Calculated properties

LaLuS3 (Cmcm) | r2SCAN meta-GGA | mean Bader effective charge Q_B of La 1.94 e | mean Bader effective charge Q_B of Lu 1.99 e | mean Bader effective charge Q_B of S -1.31 e
Y8PdZn2 (C2/m) | r2SCAN meta-GGA | mean Bader effective charge Q_B of Y 1.01 e | mean Bader effective charge Q_B of Pd -3.03 e | mean Bader effective charge Q_B of Zn -2.54 e
Ta5S8 (C2/m) | r2SCAN+rVV10 | mean Bader effective charge Q_B of Ta 1.64 e | mean Bader effective charge Q_B of S -1.03 e
LiEu2RuO6 (P21/c) | r2SCAN meta-GGA | mean Bader effective charge Q_B of Li 0.90 e | mean Bader effective charge Q_B of Eu 2.08 e | mean Bader effective charge Q_B of Ru 2.08 e | mean Bader effective charge Q_B of O -1.19 e
CeYTe6 (Amm2) | r2SCAN+rVV10 | mean Bader effective charge Q_B of Ce 1.63 e | mean Bader effective charge Q_B of Y 1.83 e | mean Bader effective charge Q_B of Te -0.58 e
Y5ZrZn6 (Cmmm) | r2SCAN meta-GGA | mean Bader effective charge Q_B of Y 1.47 e | mean Bader effective charge Q_B of Zr 1.02 e | mean Bader effective charge Q_B of Zn -1.39 e
C11H8F7N2O3PS (Pc) | r2SCAN+rVV10 | mean Bader effective charge Q_B of F -0.76 e
Mg2Ag9Al4 (P-3m1) | r2SCAN meta-GGA | mean Bader effective charge Q_B of Mg 1.58 e | mean Bader effective charge Q_B of Ag -0.61 e | mean Bader effective charge Q_B of Al 0.58 e